Calculated properties

formula; symmetry; functional; result
TaRh2Pd; P4/mmm; r2SCAN; "interband ε2 (3 eV) 33; interband ε2 (5 eV) 8.7"
trigonal Tc8N; P-3m1; r2SCAN; "interband ε2 (0.5 eV) 140; interband ε2 (0.75 eV) 73; interband ε2 (1 eV) 50; interband ε2 (1.25 eV) 37; interband ε2 (1.5 eV) 34; interband ε2 (2 eV) 34"